Computed values

compound & case & theory & remark & shear domain wall thickness in the FK model [nm] \\
\hline
parallel bilayer GaS sliding from the AbbA BccB to the AbbA CaaC configuration & out-of-plane pressure of 4 GPa, stacking labeled bottom to top, anions in uppercase & optB86b-vdW & the same calculation in r2SCAN+rVV10 missed its lab check & 2.39 \\
AbbA BccB → AbbA CaaC sliding transition in GaSe-type In2SSe bilayers with S faces at the interface (Se-In-In-S below, S-In-In-Se above) & site order: bottom to top, uppercase = anion & r²SCAN+rVV10 & this method missed its lab check & 3.25 \\